First-principles data

CdYAuGa (space group F-43m) by PET-OMat-S (machine-learned potential) → speed of sound (longitudinal, polycrystalline) 3.216 km/s, polycrystalline shear wave velocity 1.366 km/s, θ_D from elastic constants 166.9 K